Calculated properties

crystal & space group & case & theory & remark & E$_{surf}$ [J/m^2] \\
\hline
(100)-oriented OsAcGe$_{3}$ surface & Pm$\bar{3}$n & alternative termination & r²SCAN & - & 1.01 \\
Hf2NiRuSb2 & I-42d & (111) surface, no spin & r²SCAN & may be polar & 1.89 \\
Ba2Sr2Zr3O8Se2 & I4/mmm & (001) surface & r²SCAN & - & 0.23 \\
(001)-oriented Rh$_{2}$CoS$_{4}$ surface & C2/m & ISPIN = 1 & r²SCAN+rVV10 & - & 1.23 \\
(110)-oriented GaFeRh$_{2}$ surface & Fm$\bar{3}$m & - & r²SCAN & - & 1.86 \\
(01$\bar{1}$)-oriented WTa$_{6}$PdLa$_{8}$O$_{32}$ surface & P1 & - & r²SCAN & - & 1.26 \\
(103)-oriented Al$_{3}$CuPN$_{5}$ surface & P$\bar{4}$2$_{1}$m & - & r²SCAN & - & 2.39 \\
(111)-oriented GaCuCOCl$_{4}$ surface & P$\bar{1}$ & - & r²SCAN+rVV10 & perhaps lowered by a distortion & 0.20 \\